DFT results

[vdW-DF-C09] ordered Pt3Sb0.5As0.5 [I4mm, No. 107], 1/1 SL (remark: doubtful: it includes the strain energy of another functional's geometry): formation energy per atom = -0.04 eV atom⁻¹
[PBE+D3(BJ)] Bi2SSe2, sheet, two layers, turned 180°, Se over Bi: interlayer binding energy E_b of the two sheets = 0.365 J m⁻²
[DFT-PBE] Ga3P2As [P-4m2, No. 115]: volume = 22.2 Å³/atom
[DFT (LDA)] GaSb, sheet: formation energy per atom = 0.20 eV atom⁻¹
[PET-OMat-S (machine-learned potential)] BAlSbAs [Pm, No. 6], 1/1 SL: shear modulus (VRH average) = 33.19 GPa, Hill-averaged Young's modulus = 85.62 GPa
[vdW-DF-cx] BaPbHfSnO6 [P4mm], 1 + 1 superlattice: calculated bandgap = 2.27 eV
[DFT-PBE] MgTe [Fm-3m]: mass per unit volume = 4.736 g/cm^3, average nearest-neighbor distance = 2.986 angstrom, lattice constant a = 5.972 angstrom, average bond length from Te to its 6 closest atoms = 2.986 angstrom; vs experimental value: MgTe (phase not stated): density 3.86 g/cm³ (hexagonal)
[DFT-PBE] Pd2GeSi [Pmn21]: formation energy per atom = -0.49 eV atom⁻¹
[DFT (LDA)] HgGeSe2, 2D sheet (remark: doubtful): ionization potential (IP) = 5.73 eV
[PET-OMat-S (machine-learned potential)] MnFeNi2Ge2 [P-3m1, No. 164], 1/1 SL: volume = 12.3 Å³/atom
[DFT (LDA)] TiCuNiAl [P4mm, No. 99] (remark: doubtful: it includes the strain energy of another functional's geometry): formation energy per atom = -0.36 eV atom⁻¹
[DFT-r2SCAN] Cd3HgSeSTe2 [P3m1, No. 156], 2/2 SL (remark: doubtful: it includes the strain energy of another functional's geometry): formation energy per atom = -0.52 eV atom⁻¹
[PET-OMat-S (machine-learned potential)] RhPt [P4/mmm, No. 123], 1/1 SL: volume = 14.8 Å³/atom
[DFT-PBE] Y2Ag2MgSn [P3m1, No. 156], 2/2 SL: electronic density of states near the Fermi level (within about 0.4 eV) = 0.713 states/eV per atom
[HSE06@PBE] antiperovskite Li3OBr [Pm-3m]: calculated bandgap = 5.98 eV
[DFT-r2SCAN] Y2MnNiO6 [P-6m2, No. 187], 1/1 SL (remark: doubtful: the k-mesh, or the interpolation on it, may be too coarse): electronic density of states near the Fermi level (within about 0.4 eV) = 0.186 states/eV per atom, spin polarization near E_F = 14.12 %
[DFT (LDA)] GeSe2, 2D sheet, bilayer, 180° twist, Se on top of Se: electronic density of states near the Fermi level (within about 0.2 eV) = 0.325 states/eV per atom
[DFT-PBE] NbSe2, sheet, two layers, turned 180°, Se over a hollow: electronic density of states near the Fermi level (within about 0.2 eV) = 0.862 states/eV per atom
[PET-OMAD-S+D3(BJ) (machine-learned potential)] Mo2TeSSe2 [R3m, No. 160], 1/1 SL: formation energy per atom = -0.65 eV atom⁻¹
[DFT-PBE] ZrTiCl2F2 [P-6m2, No. 187], 1/1 SL (remark: doubtful): magnetic moment per atom = 0.30 μB/atom
[revPBE] LaScNb2O8 [I-4] (remark: doubtful: it includes the strain energy of another functional's geometry): formation energy per atom = -2.88 eV atom⁻¹
[optB88-vdW] BiSbSTe2, 2D sheet, parallel-stacked bilayer, Te on top of Te (remark: doubtful): ionization potential (IP) = 5.16 eV
[PBE+D3] AuInSe2, sheet, two layers, parallel, Au over Se: electronic density of states near the Fermi level (within about 0.2 eV) = 0.148 states/eV per atom
[DFT-PBEsol] ordered W0.75Mo0.25 [P2/m, No. 10]: formation energy per atom = 0.00 eV atom⁻¹
[MACE-MPA-0 (machine-learned potential)] LiAlPI [P63mc, No. 186]: volume = 26.9 Å³/atom
[DFT-PBE] Ca2Mg2As2IBr [Pmm2], 1 + 1 superlattice (remark: doubtful: it includes the strain energy of another functional's geometry): formation energy per atom = -0.99 eV atom⁻¹
[DFT-HSE06] K4BrClI2 [Cm, No. 8], 1/1 SL: calculated bandgap = 5.15 eV
[DFT-PBEsol] Na2O [Pn-3m, No. 224]: electron effective mass = 0.23 m_0
[PBE+D3(BJ)] ordered GaSe0.5S0.5, 2D sheet, double layer, interlayer rotation 180°, S at the Se top site (remark: doubtful): EA = 3.69 eV
[DFT-PBE] InAlNSb [P3m1, No. 156]: electronic density of states near the Fermi level (within about 0.4 eV) = 0.231 states/eV per atom
[MACE-MPA-0 (machine-learned potential)] Hf2PdZn [P4/mmm]: elastic tensor component C44 = 63.22 GPa, frequency of the highest optical mode at Γ in the computed cell = 149.5 cm^-1
[r2SCAN+D3(BJ)] TaS2, 2D sheet, bilayer, 180° twist, S on top of S: electron work function = 5.13 eV